Computed values

compound, space group, case, method, total spin population on the Au atoms [electrons], total spin population on the Hf atoms [electrons], total spin population on the O atoms [electrons]
monoclinic HfO2, P21/c, "Au on Hf's site, charge -2, spin 1/2, about C1 symmetry", DD-PBE0 on HSE06 geometries, 0.55, 0.02, 0.43